chalcopyrite AgGaSe2 [I-42d] by HSE06 → theoretical electronic band gap 1.4 eV; vs expt.: band gap 1.83 eV (chalcopyrite, 300 K)
K4Cu4SeS3 [Imm2], +1.2% biaxial strain in the (010) plane by PBEsol → strain energy 2.936 meV atom⁻¹, ⟨σ_∥⟩ (tension positive) 1.760 GPa
ZrSn2C3 [Imm2] by evGW@r2SCAN → theoretical electronic band gap 1.6 eV
YNbO4 [P2/c], +2.4% uniaxial strain along [100], other dimensions held by PBEsol → strain energy 6.614 meV atom⁻¹, uniaxial stress σ (positive in tension) 7.242 GPa
Rh2NiIn4 [I4/mmm] by PBEsol → minimum optical phonon frequency ω_min at the Γ point (imaginary modes negative) 36.98 cm-1, ab-plane electron-phonon resistivity at 300 K 14.98 μΩ cm, phonon resistivity ρ_ph parallel to c at T = 300 K 23.37 μΩ cm, electron-phonon coupling constant λ 0.384, conduction-electron mean free path at 300 K 7.953 nm
CuSn3O4 [Amm2] by r2SCAN+rVV10 (remark: without LO-TO splitting) → highest-frequency Γ mode without LO–TO splitting 552 cm-1
La3RhAl3Sn2 [P-62m] by PBEsol (remark: without LO-TO splitting) → highest-frequency Γ mode without LO–TO splitting 302 cm-1
MgHg5Se4Te2 [P3m1], +1% biaxial strain in the (0001) plane by r2SCAN (remark: without LO-TO splitting) → highest-frequency Γ mode without LO–TO splitting 240 cm-1
ZnHg3S4 [P-43m] by PET-OMat-S (machine-learned potential) → V/N 25 A^3/atom
AlTaPt2 [Pmm2] by optB88-vdW → density of states within about 0.2 eV of the Fermi energy 0.441 states/eV per atom, ⟨v_F⟩ 4.699 10⁵ m/s
RbCuO2 [Cmcm] by PBEsol+DMFT → largest long-lived d-shell local moment in the paramagnetic state 0.000 μ_B, largest instantaneous d-electron local moment 0.827 μ_B
Al5NP3Sb [Cm] by SevenNet-l3i5 (machine-learned potential) → V/N 20 A^3/atom